First-principles data

HSE06+D3(BJ) gives a N-on-O substitution (site 3 of 3) in monoclinic vanadium(V) oxide (V2O5) in P21/c, #14 (with 10% nitrogen) (remark: doubtful) a theoretical widest DOS gap near the Fermi level E_F of 1.929 eV. As measured, undoped V2O5 (Pmmn) has a band gap of 2.23 eV.
PBEsol+D3(BJ) gives a neutral P vacancy in tetragonal In4PAsSb2 in P-4m2, #115 (32-atom supercell, referenced to the pure elements) (remark: doubtful: it includes the strain energy of another functional's geometry) a formation energy of 2.3 eV.